First-principles data

rev-vdW-DF2 run on cyclo[C(CH2CH3)CH2CH2CH2CH]* ⟶ cyclo[C(CH2CH3)CH2CH2CHCH]* + H* on RuAl(100) with Al termination finished: C-H distance in the transition state (breaking bond) = 1.86 Å, magnitude of the transition state's imaginary frequency (rigid slab) = 463 cm-1, net Bader charge on the adsorbate in the transition state = -1.62 e, zero-point correction to the forward barrier = -0.14 eV
rev-vdW-DF2 run on reaction Ru(EtCp)* + O* → Ru(cyclo[C(CHCH3)CHCHCHCH])* + OH* on Ru(10-11) (remark: the barrier may be too low, as DFT didn't follow the whole path) finished: C-H distance in the transition state (breaking bond) = 1.54 Å, H-O distance in the transition state (forming bond) = 1.10 Å, magnitude of the transition state's imaginary frequency (rigid slab) = 586 cm-1, net Bader charge on the adsorbate in the transition state = -0.50 e, zero-point correction to the forward barrier = -0.14 eV
rev-vdW-DF2 run on surface decomposition of HCO* to CO* + H* on the Al termination of Al3Ta(110) finished: C-H distance in the transition state (breaking bond) = 1.61 Å, magnitude of the transition state's imaginary frequency (rigid slab) = 904 cm-1, net Bader charge on the adsorbate in the transition state = -1.96 e, zero-point correction to the forward barrier = -0.14 eV
rev-vdW-DF2 run on the reaction CH3C(CH3)NCCH2* → CH3C(CH2)NCCH2* + H* on Si-terminated NiSi2(111) finished: C-H distance in the transition state (breaking bond) = 1.60 Å, magnitude of the transition state's imaginary frequency (rigid slab) = 931 cm-1, net Bader charge on the adsorbate in the transition state = -2.02 e, zero-point correction to the forward barrier = -0.16 eV
rev-vdW-DF2 run on surface decomposition of CH3CH2C* to CH3CHC* + H* on the Al termination of Al3Ti(110) finished: C-H distance in the transition state (breaking bond) = 1.64 Å, magnitude of the transition state's imaginary frequency (rigid slab) = 662 cm-1, net Bader charge on the adsorbate in the transition state = -2.30 e, zero-point correction to the forward barrier = -0.16 eV
rev-vdW-DF2 run on *CH3NH → *CH2NH + *H over Mo(111) finished: C-H distance in the transition state (breaking bond) = 1.56 Å, magnitude of the transition state's imaginary frequency (rigid slab) = 932 cm-1, net Bader charge on the adsorbate in the transition state = -0.67 e, zero-point correction to the forward barrier = -0.14 eV
rev-vdW-DF2 run on the reaction Ir(acac)3* → Ir(CH3C(O)CHC(CH2)O)(acac)2* + H* on Al/Ir-terminated IrAl(110), acac: acetylacetonate finished: C-H distance in the transition state (breaking bond) = 1.38 Å, magnitude of the transition state's imaginary frequency (rigid slab) = 596 cm-1, net Bader charge on the adsorbate in the transition state = -0.50 e, zero-point correction to the forward barrier = -0.12 eV
rev-vdW-DF2 run on *CH2 → *CH + *H over W(110) finished: C-H distance in the transition state (breaking bond) = 1.46 Å, magnitude of the transition state's imaginary frequency (rigid slab) = 834 cm-1, net Bader charge on the adsorbate in the transition state = -1.01 e, zero-point correction to the forward barrier = -0.09 eV
rev-vdW-DF2 run on loss of one H atom from adsorbed CH3CH2C to the Al/Sc-terminated Al3Sc(111) surface, leaving CH3CHC* and H* finished: C-H distance in the transition state (breaking bond) = 1.60 Å, magnitude of the transition state's imaginary frequency (rigid slab) = 995 cm-1, net Bader charge on the adsorbate in the transition state = -1.98 e, zero-point correction to the forward barrier = -0.16 eV
rev-vdW-DF2 run on *CH3N(CH3)CH2CHN(CH3)CH3 → *CH3N(CH3)CH2CN(CH3)CH3 + *H over Ni(111) finished: C-H distance in the transition state (breaking bond) = 1.68 Å, magnitude of the transition state's imaginary frequency (rigid slab) = 840 cm-1, net Bader charge on the adsorbate in the transition state = -0.26 e, zero-point correction to the forward barrier = -0.16 eV
rev-vdW-DF2 run on the reaction cyclo[C(CH2CH3)CH2CH2CHCH]* → EtCpH* + H* on Ru/Si-terminated CsCl-type RuSi(110), EtCpH: 1-ethylcyclopentadiene finished: C-H distance in the transition state (breaking bond) = 1.77 Å, magnitude of the transition state's imaginary frequency (rigid slab) = 315 cm-1, net Bader charge on the adsorbate in the transition state = -0.36 e, zero-point correction to the forward barrier = -0.13 eV
rev-vdW-DF2 run on the reaction cyclo[CH2CH2CH2CH2CH2CH2CH2CH2]* → cyclo[CH2CH2CH2CH2CH2CH2CH2CH]* + H* on Rh(111) finished: C-H distance in the transition state (breaking bond) = 1.64 Å, magnitude of the transition state's imaginary frequency (rigid slab) = 887 cm-1, net Bader charge on the adsorbate in the transition state = 0.02 e, zero-point correction to the forward barrier = -0.17 eV